Crystal & Symmetry & System & Method & Remark & Result & measured \\
\hline
orthorhombic Ni3CoFe4 & No. 65 & Pt_Ni defect (site 3 of 3), dopant: Pt, 16.7% & GGA-PBEsol & - & average DOS within approximately ±0.4 eV of the Fermi level 1.030 states/eV per atom; total magnetic moment per cell 26.8 μB; maximum local spin moment 2.561 μB & - \\
tetragonal TiZrC2 & No. 123 & neutral V_C defect (next to 4 Ti and 2 Zr), supercell size: 32 atoms & GGA-PBE & - & average outward relaxation of the first-neighbor shell around the defect 0.107 Å; largest displacement of a host atom 0.152 Å & - \\
cubic Ni3CoSi8 & No. 221 & Sb_Si defect, sublattice concentration 1/16 & GGA-PBE & - & ΔE_sub 1.9 eV & - \\
wurtzite MgO(10-10) slab & No. 186 & 5.7 Å thick & HSE & - & CBM depth below vacuum 2.3 eV & MgO (rocksalt, Fm-3m): electron affinity = 0.85 eV (300 K) \\
orthorhombic ZnSiO3 & No. 72 & - & GGA-PBEsol & - & formation energy from the elements -2.3 eV per atom & ZnSiO3 (phase not stated): formation enthalpy = -1263 kJ/mol (298 K) \\
orthorhombic RhTaTe4 & No. 31 & isolated sheet, layer number N = 1 & PBE+D3(BJ) & - & workfunction 4.4 eV & - \\
trigonal GaInN2 & No. 156 & neutral V_Ga defect (site 1 of 2), 32-atom supercell, +1.5% in-plane biaxial strain, (0001)-oriented in the ordered crystal's frame & GGA-PBEsol & doubtful: the moment doesn't fit the electron count, so bands are partly filled on this k-mesh & total magnetic moment per cell 2.773 μB; maximum local spin moment 0.449 μB & - \\
cubic As4 Ge3 & I-43d, cubic & Ce on the Ge site, 1/12 substitution & PBE+rVV10L & doubtful: it includes the strain energy of another functional's geometry & ΔE_sub -2.2 eV & - \\
trigonal ZrSiO4 & No. 150 & - & GGA-PBE & - & average ε∞ 2.507; directionally averaged long-wavelength refractive index 1.583; linear birefringence (e-ray index minus o-ray index) 0.012 & ZrSiO4 (phase not stated): electronic permittivity = 3.8 (refractive index squared); ZrSiO4 (zircon, I41/amd): refractive index = 1.95 (at 589 nm), size of the birefringence = 0.055 (single crystal, visible) \\
Pd & Fm-3m & (001) surface, 17.6 Å film & r2SCAN+SOC & - & workfunction 5.1 eV & Pd (Fm-3m): work function = 5.1 eV \\
CsErSe4 & P4/nbm & - & MACE-MPA-0 (machine-learned potential) & not the ground state & Hill shear modulus 17.47 GPa; aggregate Young's modulus Y (VRH) 45.47 GPa; C11 64.99 GPa; C12 44.03 GPa; C13 16.60 GPa; C33 63.84 GPa & - \\
monoclinic Bi4Sb4S6Te5Se & No. 6 & - & PBE+D3(BJ) & - & formation energy from the elements -0.2 eV per atom & - \\